Computed values

AuI(001) (P42/ncm)/BaSe3(100) (P-421m) by r2SCAN+rVV10 → work per unit area to separate the interface into two free surfaces 0.23 J m-2, shortest interatomic distance across the interface 3.46 Å, interface dipole (ID) -0.35 eV
PrB6(111) (Pm-3m)/HfRu(111) (Pm-3m) by r2SCAN+rVV10 → work per unit area to separate the interface into two free surfaces 3.03 J m-2, shortest interatomic distance across the interface 2.12 Å, ΔΦ (PrB6 relative to HfRu) -0.28 eV
Ir2Si(100) (Pnma)/Si3N4(10-10) (P63/m) by r2SCAN+rVV10 (remark: this method failed a lab check: work of separation) → work per unit area to separate the interface into two free surfaces 3.25 J m-2
Na2Se(110) (Fm-3m)/HgCdTe2(100) (P-4m2) [zincblende (110)] by r2SCAN+rVV10 → work per unit area to separate the interface into two free surfaces 0.77 J m-2, shortest interatomic distance across the interface 2.71 Å, interface dipole (ID) -1.22 eV